transition-state structure for O diffusing into the Cu(111) slab, 5.9 oxygen adatoms per square nanometer (3 per cell), all left on the surface but the most weakly bound, which is between its best surface site and its best buried site no deeper than 2.15 Å by rev-vdW-DF2 (remark: rough, as the saddle is mainly a motion of other atoms; the saddle leads to a state with another adatom moved) -> vibrational frequency of O in the fixed host (lower of two modes across the path) 297 cm⁻¹, vibrational frequency of O in the fixed host (higher of two modes across the path) 348 cm⁻¹
amorphous mixed oxide of indium, gallium and zinc in the atomic proportions 1:4:1, Ga atom (neighbours O at 1.81, 1.82, 1.89 and 1.90 Å; nearest metal In at 2.85 Å; 6.15 Å from the defect) at an O vacancy holding one H (charge 0; as H on metal; the missing O was bonded to 3 Ga; nearest metals Ga at 1.8 Å, Ga at 2.1 Å, Ga at 2.3 Å, Zn at 2.8 Å and Ga at 3.1 Å) by r²SCAN (remark: not checked against measurements; a learned potential made the glass; this method's Ga and In couplings were 30 to 70% too small in two measured radicals; the isotropic part lacks core polarization; this form is never the stable one in HSE06) -> isotropic ⁶⁹Ga hyperfine coupling 164 MHz, principal ⁶⁹Ga hyperfine value (smallest in size) 160 MHz, principal ⁶⁹Ga hyperfine value (middle in size) 160 MHz, principal ⁶⁹Ga hyperfine value (largest in size) 172 MHz
Gd substituting for Ga at the 180° domain wall on (21-30) in wurtzite GaN, IDB*-type boundary kinked every 2½ cells, advancing by displacement of its kinks, defect in the 0 charge state, 87 Å² of wall per defect by r²SCAN+rVV10 -> shortest bond of Gd (at its best place at the wall) 2.20 Å, Bader charge of Gd (at its best place at the wall) 1.91 e, shortest bond of Gd (in its preferred domain) 2.21 Å, Bader charge of Gd (in its preferred domain) 1.90 e
hafnium oxide in Pca21, F(O)–Ti(Hf) pair, charge +2, spin 1/2, on the O site with 3 Hf at a mean 2.10 Å, about C1 symmetry, nucleus: F with 2 Hf at 2.10 to 2.22 Å and 1 Ti at 2.47 Å, part of the defect, 2.77 Å from the atom with the most spin by DD-PBE0 on HSE06 geometries (remark: the electron may be partly the host's own) -> isotropic ¹⁹F hyperfine coupling a -8.73 MHz, axial ¹⁹F hyperfine coupling b (A∥ = a + 2b) 1.47 MHz, net spin on the atom (in its Voronoi cell) -0.002 electrons
ZrO2:(Sr,Nb) in the polar Pca2₁ phase, on 3.12% and 6.25% of cation sites respectively, zero pressure, single Zr29Nb2SrO64 SQS realization, lowest switching path found with all atoms free to move independently, 32 f.u. by GGA-PBEsol (remark: not checked against measurements) -> switching barrier 29.1 meV per formula unit
MoO2Cl2 + CH3CH2OH → MoO2(CH3CH2O)Cl + HCl (gas-phase protonolysis) by PBE0-D3(BJ)//ωB97X-D3(BJ) (remark: the same calculation in ωB97M-V missed its lab check on transition metals' reaction enthalpies) -> reaction enthalpy at 298 K 2.0 kJ/mol
Re diffusion along the Σ5 (310)[001] symmetric tilt grain boundary in fcc Rh by RPBE (remark: the same calculation in r2SCAN missed its lab check) -> energy of the substitutional Re above the most stable state of Re there 0.00 eV, energy of the pair of substitutional Re and a vacancy on Rh sites above the most stable state of Re there 1.34 eV, energy of the Re interstitial or interstitialcy above the most stable state of Re there 1.06 eV
Si_2O≡Si dangling bond near the Si(001)/HfO2 interface, 0.4 Å into the Si from interface 1, the upper (001) face of Si against HfO2, total charge 0, reaction: Si• + HCl → Si-Cl + H by r²SCAN+rVV10 (remark: one path at one site in one model; the released atom ends up bonded, not free; a doubtful saddle; no saddle lies above both ends; more than one step, with one saddle converged; the path dips below its end; the products have a lower arrangement; not checked against measurements) -> reverse barrier 0.88 eV